[r2SCAN on r2SCAN+rVV10 geometries] bare monoclinic ZrO2(-111), surface Zr atom (bonded to 6 O, and to N of the adsorbate; 0.8 Å below the adsorbate-free surface's top heavy atom) beside reacted Ta(NtBu)(NEt2)3 (split into C12H29N3Ta (on O and Zr) and C4H10N (on Zr)), coverage 0.56 per nm² (remark: other products may be lower): atoms-in-molecules (AIM) charge on Zr in the ground state = 2.63 e, net Bader charge of the core-ionized zirconium atom, core-hole charge included = 2.63 e
[RPBE on r2SCAN geometries] Al1 Mo3 [Pm-3n, cubic], chromium diffusion via vacancies, on the Mo sublattice, in a pair with one Mo vacancy: m_Cr, lowest-energy state = 0 Bohr magnetons